{"formula": "FeCo5Pd2", "sg": "P3m1", "xc": "MACE-MPA-0 (machine-learned potential)", "remark": "without LO-TO splitting", "highest phonon wavenumber at q = 0 (without LO–TO splitting) [cm^-1]": 244}
{"formula": "RbLiSiF6", "sg": "P312", "case": "neutral O interstitial (O_i), 27-atom cell, from the pure elements", "xc": "HSE06", "E_f [eV]": 2.72}
{"formula": "In8P5As3", "sg": "P3m1", "xc": "HSE06", "theoretical max. energy gap near EF [eV]": 0.956, "theoretical occupied-unoccupied gap [eV]": 0.956}
{"formula": "Ru2CoAl3", "sg": "P4/nmm", "case": "(1 0 0)-oriented surface, 10.4 Å film", "xc": "r2SCAN", "work function [eV]": 4.76}
{"formula": "Sc2In3GaN6", "sg": "C2/m", "xc": "EV93", "theoretical lowest direct bandgap [eV]": 0.814}
{"formula": "La2Ni3CuAs4", "sg": "P-4m2", "case": "Au-on-Cu substitution (AuCu), 1 in 4", "xc": "PBEsol", "N(E) within ~0.4 eV of EF [states/eV per atom]": 0.389}
{"formula": "Y6NiSn2", "sg": "P-62m", "case": "Ge-on-Sn substitution (GeSn), 1 in 6", "xc": "PET-MAD-S 1.6 (machine-learned potential)", "energy of substitution [eV]": 0.07}
{"formula": "CeIr2Ge2", "sg": "P4/nmm", "case": "(1 0 0)-oriented surface, 8.4 Å film", "xc": "PBEsol", "theoretical energy gap [eV]": 0.00}
{"formula": "ordered CuIn1.5Ga0.5", "sg": "P-4m2", "case": "neutral antisite In on the Ga sublattice (InGa), 24-atom cell", "xc": "HSE06", "N(E) within ~0.4 eV of EF [states/eV per atom]": 0.266}
{"formula": "Rb2PdF3Cl", "sg": "Amm2", "case": "(1 1 0)-oriented surface, 3.5 Å film", "xc": "PET-MAD-S 1.6 (machine-learned potential)", "γ_surf [J m⁻²]": 0.21}
{"formula": "Cs2ZnSnTe2Se2", "sg": "C2", "xc": "HSE06", "mean Te–neighbor distance (2 nearest neighbors) [Å]": 2.743, "mean Se–neighbor distance (2 nearest neighbors) [Å]": 2.559}
{"formula": "MnIrCoGe", "sg": "F-43m", "case": "Sn-on-Ge substitution (SnGe), 25% Sn", "xc": "LDA", "N(E) within ~0.4 eV of EF [states/eV per atom]": 0.526, "spin polarisation near the Fermi level [%]": 12.55, "net μ_spin per cell [μ_B]": 19.98, "maximum local spin moment [μ_B]": 3.248}
{"formula": "In6GaTe4Se3", "sg": "Cm", "case": "P substituting for Se (site 3 of 3), 1 in 9", "xc": "HSE06", "energy of substitution [eV]": 0.82}
{"formula": "Sr3Al2Ge2", "sg": "Immm", "case": "(0 1 0)-oriented surface, 12.0 Å film", "xc": "PBEsol", "γ_surf [J m⁻²]": 0.89}
{"formula": "Ta3MoSi2C6", "sg": "P3m1", "case": "N-on-C substitution (NC) (site 5 of 6), 1 in 24", "xc": "PBEsol", "N(E) within ~0.4 eV of EF [states/eV per atom]": 0.393}
{"formula": "CaAgBi", "sg": "P63mc", "case": "(10-10) surface, 12.5 Å film", "xc": "LDA", "remark": "doubtful: it includes the strain energy of another functional's geometry", "γ_surf [J m⁻²]": 0.98}